Calculated properties

With rVV10, we obtain for Mg2ZrCu4Ge (magnesium zirconium copper germanide) (#123) a N(E) within ~0.2 eV of EF of 0.403 states/eV per atom.
Experimentally, CoSi2 (Fm-3m) has a plasma energy of 5.8 eV (optical). With PBEsol, we obtain for fluorite-type cobalt disilicide a N(E) within ~0.2 eV of EF of 0.343 states/eV per atom, a mean Fermi velocity ⟨vF⟩ of 7.513 10⁵ m/s, an intraband plasma frequency ωp (isotropic average) of 6.445 eV and a bulk resistivity × MFP, directional mean of 9.284 10⁻¹⁶ Ω m².
With r2SCAN, we obtain for ScTiP (P4/nmm) a N(E) within ~0.2 eV of EF of 0.857 states/eV per atom, an intraband plasma frequency ωp (isotropic average) of 3.303 eV, a Drude ħω_p (ab-plane component) of 3.741 eV, a ħω_p,c of 2.175 eV, a bulk resistivity × MFP, directional mean of 12.84 10⁻¹⁶ Ω m² and a product of resistivity and electron mean free path in the ab plane of 10.15 10⁻¹⁶ Ω m².
With r²SCAN+SOC, we obtain for intermetallic ZrMoRu (#107) a N(E) within ~0.2 eV of EF of 0.852 states/eV per atom and a mean Fermi velocity ⟨vF⟩ of 3.431 10⁵ m/s.
With HSE06, we obtain for LaNiSn2Ge (lanthanum nickel tin germanide) (#107) a N(E) within ~0.2 eV of EF of 0.230 states/eV per atom.
With r²SCAN+SOC, we obtain for Si4GeSn3 (#3) a N(E) within ~0.2 eV of EF of 0.015 states/eV per atom.
With r2SCAN, we obtain for Y2Sc2O (yttrium scandium oxide) (#123) a N(E) within ~0.2 eV of EF of 1.034 states/eV per atom, an intraband plasma frequency ωp (isotropic average) of 3.329 eV, a Drude ħω_p (ab-plane component) of 3.141 eV, a ħω_p,c of 3.676 eV, a bulk resistivity × MFP, directional mean of 13.93 10⁻¹⁶ Ω m² and a product of resistivity and electron mean free path in the ab plane of 15.65 10⁻¹⁶ Ω m².
Calculations on intermetallic SrRhNiGa2 (#119) with HSE06 yield a N(E) within ~0.2 eV of EF of 0.272 states/eV per atom.
Calculations on PbSnGe3Si3 (#6) (+1% (001) biaxial strain) with PBEsol+SOC yield a N(E) within ~0.2 eV of EF of 0.071 states/eV per atom.
With r2SCAN, we obtain for Ni4GeSi (#123) a N(E) within ~0.2 eV of EF of 0.367 states/eV per atom.
With LDA (VWN), we obtain for intermetallic MgDyAlPb2 (#156) a N(E) within ~0.2 eV of EF of 3.648 states/eV per atom, a spin polarization near the Fermi level of -95.64 % and a largest single-site spin moment (m_max) of 4.610 μ_B.
Calculations on intermetallic NbRuNiCu (#47) with PBEsol (remark: doubtful: the average over energy may be far from the value at the Fermi level itself, and can even change the other way) yield a N(E) within ~0.2 eV of EF of 0.273 states/eV per atom.